GGA-PBEsol run on rhombohedral CsAsF6(11-20) surface (space group R-3, #148), 7.4 Å thin film finished: electron affinity χ = 4.25 eV
GGA-PBEsol run on wurtzite BN(11-20) surface, 8.9 Å thin film finished: nearest-neighbor distance averaged over all atoms = 1.506 Å, z_max − z_min of the slab's atomic positions = 7.549 Å, minimum atomic pair distance r_min = 1.414 Å
PBE0@PBE run on beta-Ge3N4(0001) surface (space group P63/m, #176), 7.7 Å thin film finished: electron affinity χ = 4.36 eV
GGA-PBEsol run on tetragonal FeNiB2 (space group I-4m2, #119), neutral O_i defect, 32-atom host supercell finished: near-Fermi-level density of states (DOS, window half-width ≈ 0.4 eV) = 0.542 states/eV per atom, spin polarization near the Fermi level = -23.22 %, total spin moment per cell = 4.926 μB, maximum local spin moment = 1.144 μB
r2SCAN+D3(BJ) run on W2SSe3 (space group P-1), neutral S vacancy, 24-atom cell finished: mean outward NN displacement Δr around the defect = -0.056 Å, largest displacement magnitude among host-lattice atoms = 0.105 Å
GGA-PBE run on AgCrSe2 (space group R3m), under +1% of biaxial strain in the (0001) plane finished: maximum local spin moment = 2.855 μB; vs experiment: unstrained AgCrSe2 (R3m): ordered moment = 2.55 μB (for Cr, powder neutron diffraction)
GGA-PBEsol run on hexagonal Zr3Ti2Si3 (space group P63/mcm, #193), neutral B_i defect, 32-atom host supercell finished: near-Fermi-level density of states (DOS, window half-width ≈ 0.4 eV) = 0.607 states/eV per atom
DFT-LDA run on orthorhombic PdS2, 2D slab, 2-layer slab finished: electron affinity χ = 4.90 eV
GGA-PBEsol run on hexagonal Co3Si (space group P63/mmc, #194), Fe_Co defect, substituted fraction x = 1/18 finished: substitutional energy = 0.08 eV
PBE+D3(BJ) run on trigonal ordered W0.5Mo0.5S0.5Se1.5 (space group P3m1, #156), Sb_Mo defect, substituted fraction x = 1/4 finished: substitutional energy = 4.62 eV
GGA-PBE run on La4Y2O9 (space group P-1) finished: calculated widest DOS gap near the Fermi level E_F = 3.837 eV, calculated E_LUMO − E_HOMO = 3.837 eV
GGA-PBE run on bcc Fe (space group Im-3m) finished: calculated band gap E_g = 0.00 eV; vs experiment: band gap = 0 eV (a metal, no gap)